{"formula": "PtBa₄N", "sg": "C2/m", "xc": "r2SCAN+rVV10", "Fermi-level density of states [per eV per atom]": 0.48}